DFT results

- Pb2SnSSe2 (space group Imm2, orthorhombic), (100) surface plane, thickness t = 6.3 Å: N12 electron affinity (EA) 3.87 eV
- BaIrGa2 (space group R-3m, rhombohedral), (11-20) surface plane, thickness t = 12.8 Å: PBEsol E_vac − E_F 3.33 eV
- Ag3AuSe2 (space group R32, rhombohedral), point defect Zn_Au, sublattice concentration 1/4: r2SCAN computed energy gap between occupied and unoccupied states 0.000 eV
- LaAg2Zn (space group R-3m, rhombohedral), (10-10) surface plane, thickness t = 7.9 Å: r2SCAN+D4 (remark: doubtful: the cells may differ in a second way, such as a distortion that only some of them made, so their differences needn't come from the stated change) DOS within ~0.2 eV of E_F 0.732 states/eV per atom
- GaBPSb (space group Cm): r2SCAN DOS within ~0.4 eV of E_F 0.057 states/eV per atom
- aluminum oxychloride (space group Pca2_1, orthorhombic), two-dimensional crystal, 1-layer-thick film: r2SCAN+D3(BJ) E_form -2.62 eV atom⁻¹
- YPd3Au4 (space group I4/mmm, tetragonal), (100) surface plane, thickness t = 6.1 Å: r2SCAN E_vac − E_F 4.65 eV
- plumboselite (Pb3SeO5) (space group Cmc21), sheet, 2 layers: HLE16 electron affinity (EA) 2.64 eV
- Cd4Zn2S5Te (space group P3m1, trigonal), neutral point defect V_S (site 2 of 5), cell size N_atoms = 36: HSE06 computed widest band gap in the vicinity of the Fermi level 1.211 eV, computed energy gap between occupied and unoccupied states 1.211 eV
- Ta4NbWP6 (space group Imm2, orthorhombic), neutral point defect V_P (next to 2 Nb, 3 Ta and 1 W), supercell size: 36 atoms, reference: pure elements: HSE06 (remark: doubtful: it includes the strain energy of another functional's geometry) E_form 4.76 eV
- Sn3SeTe2 (space group P-3m1, trigonal), (11-20) surface plane, thickness t = 4.4 Å: PBEsol VBM depth below vacuum 4.70 eV
- TiNi2Cu (space group P4/mmm), Pt substituting for Ni, 12.5% Pt: r2SCAN DOS within ~0.4 eV of E_F 0.471 states/eV per atom